Calculated properties

According to r²SCAN, CaMgC2N4 (R-3m) has a mean electron effective mass of 0.83 m_e.